compound  case  theory  remark  effective activation energy E_a,eff (largest uphill climb from any state to a later one, desorption included) [eV]
HfF4(100)  ligand transfer F* + Ga(CH3)3 → CH3* + GaF(CH3)2, which hands CH3 to a top Hf atom (originally bonded to 6 F), 1.52 nm² cell  r²SCAN+rVV10  this method missed its lab check on barriers; a lower path may exist; a more strongly bound state lies off this path  2.06